## InBAsP in Pmn21, #31, -1.6% (001) biaxial strain
DFT-PBEsol results
elastic strain energy: 4.932 meV/atom
average of the two in-plane principal stresses (tension taken as positive): -2.644 GPa

## CoNi3B2 in Fmm2, #42
PET-OMat-S (machine-learned potential) results
volume per atom: 8.7 Å³/atom

## CsAuC2N2 in R-3, #148
DFT-PBE results
remark: doubtful
hole eff. mass (directional harmonic avg.): 2.671 m₀

## Mg2CdZnSe4 in Pm, #6
PET-MAD-S 1.6 (machine-learned potential) results
Voigt–Reuss–Hill shear modulus: 18.80 GPa
VRH-averaged elastic modulus E: 50.18 GPa